{"formula": "MgF2(110) facet", "case": "ligand transfer F* + AlCl3 → Cl* + AlFCl2, which hands Cl to a top Mg atom (originally bonded to 5 F), 1.58 nm² cell", "xc": "HSE06-D3(BJ)//r²SCAN+rVV10", "remark": "r2SCAN+rVV10 missed its lab check on barriers; no saddle was found; the ligand ends on another atom", "activation barrier (from the adsorbed state) [eV]": 2.52}
{"formula": "4H-SiC(0001), with one H on each top Si atom", "case": "etch step (*C)3Si• + SF4(g) → (*C)3SiF + SF3(g) (the dangling bond taking F from SF4), 0.98 nm² cell", "xc": "RPBE//r²SCAN+rVV10", "remark": "r2SCAN+rVV10 missed its lab check on barriers; on the hexagonally stacked one of this polytype's two terraces; semilocal DFT tends to lower or remove radicals' barriers", "activation barrier (from the adsorbed state) [eV]": 0.29, "transition-state energy (relative to the separated reactants) [eV]": 0.45, "reverse barrier (from the adsorbed products) [eV]": 2.77, "overall barrier (largest rise from any state to a later one, desorption included) [eV]": 0.45}
{"formula": "otherwise adsorbate-free InSb(110) surface", "case": "reaction Cl* + H* → HCl(g) (recombinative desorption) at two bonded surface atoms (In-Cl and Sb-H), 1.80 nm² cell", "xc": "RPBE//r²SCAN+rVV10", "remark": "r2SCAN+rVV10 missed its lab check on barriers", "activation barrier [eV]": 0.98, "reverse barrier (from the adsorbed products) [eV]": 0.53}
{"formula": "H-covered Ge(001)-2×1", "case": "reaction Si3H8(g) + H* → Si2H5* + SiH4(g) (exchange with a surface group; the molecule's Si atom gives one of its own H atoms to the leaving group, and takes the surface's) at a surface Ge atom, 2.56 nm² cell", "xc": "HSE06-D3(BJ)//r²SCAN+rVV10", "remark": "not checked against measurements", "activation barrier (from the adsorbed state) [eV]": 1.85, "transition-state energy (relative to the separated reactants) [eV]": 1.16, "reverse barrier (from the adsorbed products) [eV]": 2.10, "overall barrier (largest rise from any state to a later one, desorption included) [eV]": 1.85}
{"formula": "GaAs(110) (clean surface)", "case": "etch step *GaCl + HCl(g) → *GaCl-Cl + H (on 1 As), where Cl is shared with Ga (HCl splitting its H-Cl bond; once the site has reacted with 1 HCl), 1.35 nm² cell", "xc": "RPBE//r²SCAN+rVV10", "remark": "not checked against measurements; a barrierless path may exist; a higher saddle may lie on the way; a lower path may exist; the molecule first splits at other atoms; the saddle covers only a later part of the step", "activation barrier (from the start of the path) [eV]": 0.78, "transition-state energy (relative to the separated reactants) [eV]": 0.17}
{"formula": "otherwise H-terminated Si(001)-(2×1) with rebonded SB steps", "case": "reaction Br* + H* → HBr(g) (recombinative desorption) at the two atoms of the upper terrace's last dimer (Si-Br and Si-H), 4.73 nm² cell", "xc": "HSE06-D3(BJ)//r²SCAN+rVV10 with a CCSD(T) cluster correction", "remark": "r2SCAN+rVV10 missed its lab check on barriers; a structure isn't fully relaxed; no saddle was found", "activation barrier [eV]": 2.92}
{"formula": "α-cristobalite SiO2(101) with 4.9 NH2 per nm²", "case": "etch step (*O)3SiF + HF(g) → (*O)2SiF2 + *OH (HF breaking the Si-O back bond, with a neighbouring group of the surface as the proton's relay), 1.63 nm² cell", "xc": "RPBE//r²SCAN+rVV10", "remark": "r2SCAN+rVV10 missed its lab check on barriers; the surface is metastable, as it has a lower form", "activation barrier (from the adsorbed state) [eV]": 1.39, "transition-state energy (relative to the separated reactants) [eV]": 0.96, "reverse barrier [eV]": 0.96}
{"formula": "β-phase Si3N4 (0001) surface functionalized with chlorine at 6.0 atoms/nm² and NH at 6.0 groups/nm²", "case": "etch step (*N)SiCl3 + HCl(g) → *NH + SiCl4(g) (HCl breaking the last Si-N back bond; once the site has reacted with 2 HCl), 1.50 nm² cell", "xc": "RPBE//r²SCAN+rVV10", "remark": "r2SCAN+rVV10 missed its lab check on barriers; includes the strain of a crowded layer", "activation barrier (from the adsorbed state) [eV]": 1.70, "transition-state energy (relative to the separated reactants) [eV]": 1.76, "reverse barrier (from the adsorbed products) [eV]": 3.52, "overall barrier (largest rise from any state to a later one, desorption included) [eV]": 1.76}
{"formula": "bare GaN film surface, (10-10) orientation", "case": "reaction WF6 → WF5* + F* (dissociative adsorption), 0.99 nm² cell", "xc": "rev-vdW-DF2//r²SCAN+rVV10", "remark": "r2SCAN+rVV10 missed its lab check on barriers; a higher saddle may lie on the way; the saddle covers only a later part of the step", "activation barrier (from the adsorbed state) [eV]": 0.10, "transition-state energy (relative to the separated reactants) [eV]": -1.90}
{"formula": "clean InP(001) (2×4) surface reconstructed with mixed dimers", "case": "reaction NH3(g) → NH2* + H* (dissociative adsorption; NH2 goes to the In atom and H to the P atom) at the two atoms of one dimer (bare In and bare P), 2.77 nm² cell", "xc": "HSE06-D3(BJ)//r²SCAN+rVV10", "remark": "r2SCAN+rVV10 missed its lab check on barriers", "activation barrier (from the adsorbed state) [eV]": 1.46, "transition-state energy (relative to the separated reactants) [eV]": 0.62, "reverse barrier [eV]": 0.69}
{"formula": "otherwise H-terminated Ge(001)-(2×1)", "case": "reaction H* + Br* → HBr(g) (recombinative desorption) at neighbouring atoms of two dimers in one row (Ge-H and Sn-Br), 2.56 nm² cell", "xc": "HSE06-D3(BJ)//r²SCAN+rVV10", "remark": "r2SCAN+rVV10 missed its lab check on barriers; no saddle was found", "activation barrier [eV]": 2.39, "overall barrier (largest rise from any state to a later one, desorption included) [eV]": 2.39}
{"formula": "hydroxylated Al2O3(0001) of the α phase, with 15.3 bridging OH groups per nm²", "case": "reaction O-AlMe(OiPr)* + N2O → O-Al(OMe)(OiPr)* + N2 (oxidant's insertion; following O-H* + AlMe2(OiPr) → O-AlMe(OiPr)* + CH4; the grafted Al is bonded to one O and one OH of the surface), 1.37 nm² cell", "xc": "rev-vdW-DF2//r²SCAN+rVV10", "remark": "not checked against measurements", "activation barrier (from the adsorbed state) [eV]": 1.32, "transition-state energy (relative to the separated reactants) [eV]": 0.98, "reverse barrier (from the adsorbed products) [eV]": 4.21, "overall barrier (largest rise from any state to a later one, desorption included) [eV]": 1.32}
{"formula": "otherwise adsorbate-free InN(10-10) surface", "case": "reaction H2(g) + Cl* → H* + HCl(g) (exchange with a surface group; the molecule's H atom bonds to the surface group's Cl atom, and the rest of the molecule stays on the surface) at a surface In atom, a neighbouring N bears H, 1.61 nm² cell", "xc": "HSE06-D3(BJ)//r²SCAN+rVV10", "remark": "not checked against measurements; the saddle may be that of another motion", "activation barrier (from the adsorbed state) [eV]": 1.09, "transition-state energy (relative to the separated reactants) [eV]": 0.97, "reverse barrier (from the adsorbed products) [eV]": 0.02, "overall barrier (largest rise from any state to a later one, desorption included) [eV]": 1.40}
{"formula": "amorphous HfAl2O5 network", "case": "reaction Hf-O + H2 → Hf-H + H-O of one molecule with one Hf-O bond, at one 2 Å bond picked as typical, with the attacked Hf bonded to 7 O, and the leaving O to 1 Al and 2 Hf at angles of 103° and 121° to the bond", "xc": "r²SCAN on r²SCAN+rVV10 geometries", "remark": "barely checked against measurements; a learned potential made the glass; probably about 0.2 eV too low, to judge by coupled cluster on molecules; the search is unsure in glasses with a metal; includes the molecule's move from another atom, where it may react more easily; the attacked bond doesn't fully break", "activation barrier (from the molecule's lowest state beside the bond) [eV]": 1.46}
{"formula": "(01-12) GaF3 with one additional GaF3 unit", "case": "ligand transfer F* + SiCl4 → Cl* + SiFCl3, which hands Cl to the added Ga atom (originally bonded to 6 F), 2.01 nm² cell", "xc": "HSE06-D3(BJ)//r²SCAN+rVV10", "remark": "r2SCAN+rVV10 missed its lab check on barriers; the barrier may be largely the molecule's release from another site", "activation barrier (from the adsorbed state) [eV]": 0.73, "transition-state energy (relative to the separated reactants) [eV]": 0.11, "reverse barrier (from the adsorbed products) [eV]": 0.37}
{"formula": "amorphous H12Si108 (a-Si:H, 10 at.% H)", "case": "reaction Si-Si + CH3OH → Si-OCH3 + H-Si of one molecule with one Si-Si bond, at one 2.43 Å bond picked for a low product, with the attacked Si bonded to 4 Si, and the leaving Si to 4 Si at angles of 62°, 91° and 119° to the bond", "xc": "PBE0-D3(BJ) on r²SCAN+rVV10 geometries", "remark": "barely checked against measurements; a learned potential made the glass; other bonds change too; probably about 0.2 eV too low, to judge by coupled cluster on molecules; next to no barrier is left with zero-point energy; a higher saddle may lie on the way", "activation barrier (from the molecule's lowest state beside the bond) [eV]": 0.18}
{"formula": "amorphous SrTiO3 network", "case": "reaction Ti-O + NH3 → Ti-NH2 + H-O of one molecule with one Ti-O bond, at one 1.78 Å bond picked as typical, with the attacked Ti bonded to 4 O, and the leaving O to 1 Ti and 3 Sr at angles of 99°, 108° and 133° to the bond", "xc": "PBE0-D3(BJ) on r²SCAN+rVV10 geometries", "remark": "barely checked against measurements; a learned potential made the glass; other bonds change too; probably about 0.2 eV too low, to judge by coupled cluster on molecules; the search is unsure in glasses with a metal; includes the molecule's move from another atom, where it may react more easily; the attacked bond doesn't fully break", "activation barrier (from the molecule's lowest state beside the bond) [eV]": 1.58}
{"formula": "ZnF2(110)", "case": "ligand transfer F* + SiCl(CH3)3 → Cl* + SiF(CH3)3, which hands Cl to a top Zn atom (originally bonded to 5 F), 1.65 nm² cell", "xc": "RPBE//r²SCAN+rVV10", "remark": "r2SCAN+rVV10 missed its lab check on barriers", "activation barrier (from the adsorbed state) [eV]": 0.87, "transition-state energy (relative to the separated reactants) [eV]": 1.01, "reverse barrier (from the adsorbed products) [eV]": 0.87}
{"formula": "Si0.5Ge0.5(100)-(2×1), with one F on each dimer atom", "case": "etch step (*Si)2(*SiF)GeF + HF(g) → (*Si)2GeF2 + *SiHF (HF breaking the Ge-Si dimer bond), at a site where one Ge atom starts bonded to F at 1.74, Si at 2.40, Si at 2.41, Si at 2.46 Å, 1.22 nm² cell", "xc": "r²SCAN+rVV10", "remark": "this method missed its lab check on barriers; one random arrangement of the alloy", "activation barrier (from the adsorbed state) [eV]": 1.69}
{"formula": "unpassivated GaP(110) surface", "case": "etch step *Ga + *PH2 + HCl(g) → *Ga-Cl + PH3(g) (HCl turning PH2 into PH3; once the site has reacted with 2 HCl), 1.25 nm² cell", "xc": "ωB97M-V//r²SCAN+rVV10", "remark": "not checked against measurements; a lower path may exist; the saddle may be that of another motion", "activation barrier (from the adsorbed state) [eV]": 0.88, "transition-state energy (relative to the separated reactants) [eV]": 0.50, "reverse barrier (from the adsorbed products) [eV]": 0.89}
{"formula": "LiF(100) facet", "case": "ligand transfer F* + HBr → Br* + HF, which hands Br to a top Li atom (originally bonded to 5 F), 1.18 nm² cell", "xc": "rev-vdW-DF2//r²SCAN+rVV10", "remark": "r2SCAN+rVV10 missed its lab check on barriers; a lower path may exist; the saddle may be that of another motion", "activation barrier (from the adsorbed state) [eV]": 0.76, "transition-state energy (relative to the separated reactants) [eV]": 0.50, "reverse barrier (from the adsorbed products) [eV]": 0.44}
{"formula": "hydroxylated monoclinic HfO2(-111), with 2.3 terminal OH and 2.3 bridging OH per nm²", "case": "reaction O-H* + MoCl5 → O-MoCl4* + HCl (first ligand exchange), 1.31 nm² cell", "xc": "rev-vdW-DF2//r²SCAN+rVV10", "remark": "r2SCAN+rVV10 missed its lab check on barriers; a higher saddle may lie on the way; a lower path may exist; other bonds change too", "activation barrier (from the adsorbed state) [eV]": 1.26}
{"formula": "2×1 dimer-reconstructed diamond(100) surface, one H per dimer atom", "case": "etch step (*C)2(*CH)CH + OH(g) → (*C)2(*CH)C• + H2O(g) (OH• taking H), 1.01 nm² cell", "xc": "r²SCAN+rVV10", "remark": "this method missed its lab check on barriers; no saddle was found; semilocal DFT tends to lower or remove radicals' barriers; the barrier from the intact adsorbed state is unknown", "activation barrier (from the start of the path) [eV]": 0.00, "overall barrier (largest rise from any state to a later one, desorption included) [eV]": 0.35}
{"formula": "amorphous InGaZnO4", "case": "reaction In-O + NH3 → In-NH2 + H-O of one molecule with one In-O bond, at one 2.13 Å bond picked as typical, with the attacked In bonded to 5 O, and the leaving O to 1 Ga, 2 Zn and 1 In at angles of 110°, 114° and 116° to the bond", "xc": "r²SCAN+rVV10", "remark": "barely checked against measurements; a learned potential made the glass; other bonds change too; probably about 0.2 eV too low, to judge by coupled cluster on molecules; the search is unsure in glasses with a metal; includes the molecule's move from another atom, where it may react more easily", "activation barrier (from the molecule's lowest state beside the bond) [eV]": 2.06}
{"formula": "hydroxylated hexagonal La2O3(0001) with a surface OH concentration of 10.0 × 10¹⁴ cm⁻²", "case": "reaction OH* + phenol → OPh* + H2O (surface group's replacement), 1.20 nm² cell", "xc": "RPBE//r²SCAN+rVV10", "remark": "not checked against measurements; a barrierless path may exist; a higher saddle may lie on the way; the product isn't quite the equation's; the saddle covers only a later part of the step", "activation barrier (from an intermediate) [eV]": 0.07, "transition-state energy (relative to the separated reactants) [eV]": 0.00, "overall barrier (largest rise from any state to a later one, desorption included) [eV]": 0.07}
{"formula": "adsorbate-free m-ZrO2(001)", "case": "etch step CHF3(g) → CF2 (near the surface, with no covalent bond to it) + F (on 2 Zr) + H (on 1 O) (CHF3 breaking its C-F bond), 1.07 nm² cell", "xc": "ωB97M-V//r²SCAN+rVV10", "remark": "not checked against measurements; other bonds change too; the surface is metastable, as it has a lower form", "activation barrier (from the adsorbed state) [eV]": 0.82, "transition-state energy (relative to the separated reactants) [eV]": 0.17, "reverse barrier [eV]": 0.78, "overall barrier (largest rise from any state to a later one) [eV]": 0.82}
{"formula": "α-AlF3(01-12) with one extra AlF3 formula unit", "case": "ligand transfer F* + Zn(acac)2 → acac* + ZnF(acac), which hands acac to the added Al atom (originally bonded to 5 F), 1.92 nm² cell", "xc": "ωB97M-V//r²SCAN+rVV10", "remark": "r2SCAN+rVV10 missed its lab check on barriers; a higher saddle may lie on the way; a lower path may exist; the barrier may be largely the molecule's release from another site; the products lie above the transition state; the saddle covers only part of the step", "activation barrier (from the adsorbed state) [eV]": 1.67, "transition-state energy (relative to the separated reactants) [eV]": -0.56}
{"formula": "clean Ta(110)", "case": "etch step CH3F(g) → CH3 (on 3 Ta) + F (on 3 Ta) (CH3F breaking its C-F bond), 1.23 nm² cell", "xc": "RPBE//r²SCAN+rVV10", "remark": "not checked against measurements", "activation barrier (from the adsorbed state) [eV]": 0.61, "transition-state energy (relative to the separated reactants) [eV]": 0.70, "reverse barrier [eV]": 3.24, "overall barrier (largest rise from any state to a later one) [eV]": 0.70}